compound & space group & case & theory & remark & result \\
\hline
YNiP & P63/mmc & r2SCAN structure & LAK & - & ⟨v_F⟩ 4.53 ×10⁵ m/s \\
Si3Ge (P-4m2) with C on 0.694% of the Si sites (2.5×10²⁰ cm⁻³) & - & ordered alloy, periodic array of neutral dopants, site beside 4 Si, at the undoped r2SCAN lattice, a competing form, moved to the site beside 2 Si and 2 Ge, site symmetry mm2 & DFT-r2SCAN & not checked against measurements & total energy relative to the favored structure with -42m site symmetry 0.270 eV; average bond length around C 2.062 Å; shortest C nearest-neighbor distance 2.000 Å; largest distance from C to a nearest neighbor 2.124 Å; C displacement from the substitutional site 0.04 Å \\
adsorbed-state conversion of Ti(NH3)F into Ti(NH2)(HF) on (100)-oriented TiN with nitrogen/titanium surface termination & - & - & rev-vdW-DF2 & this method missed its lab check; only an estimate, as no saddle converged; a reactant or product has no intact minimum & transition-state energy relative to the adsorbed reactant 1.75 eV \\
Zr2Al3 & Fdd2 & - & rev-vdW-DF2 & - & cell volume per atom 18.6 Å³ per atom \\
CCHCHCC* → CHCHC* + C2* on Mo(321) & - & - & rev-vdW-DF2 & this method missed its lab check & transition-state energy relative to the adsorbed reactant 1.08 eV \\
clean InP(110) surface & - & C atom (in C2H6N; bonded to 3 H and N; one of 2 alike) of the adsorbed product of the step SiMe3(NMe2) → SiMe3* + NMe2*, 0.68 nm⁻² coverage & HSE06 ΔSCF on r2SCAN+rVV10 geometries & not checked against measurements; the product may have lower forms & E_B(C 1s) − E_B(C 1s of C bonded to 3 H and one N in SiMe3(NMe2) gas) -1.63 eV \\
the gas-phase reaction SiMe3(iBu) → SiHMe3 + Me2C=CH2 & - & - & transition-state theory on CCSD(T)//PBE0-D3(BJ) & not checked against measurements & decadic logarithm of k∞ in s⁻¹ at a temperature of 200 °C -25.1; decadic logarithm of k∞ in s⁻¹ at a temperature of 300 °C -18.5; decadic logarithm of k∞ in s⁻¹ at a temperature of 400 °C -13.8 \\
H-covered Ge(110) & - & reaction H* + H* → H2(g) (recombinative desorption) at two bonded surface atoms (Ge-H and Ge-H), 1.36 nm² cell & transition-state theory on RPBE//r2SCAN+rVV10 & r2SCAN+rVV10 missed its lab check on barriers & log k (base 10, s⁻¹), 300 °C -4.7; log k (base 10, s⁻¹), 400 °C -1.9; log k (base 10, s⁻¹), 500 °C 0.1 \\